| crystal | functional | remark | energy of reaction with all species adsorbed separately [eV] |
|---|---|---|---|
| transfer of one N(CH₃)₂ group from adsorbed Ti(N(CH₃)₂)3 to the Al-terminated Al₃Ti(110) surface to leave adsorbed Ti(N(CH₃)₂)2 | RPBE//rev-vdW-DF2 | this method puts whole depositions too far uphill | -0.24 |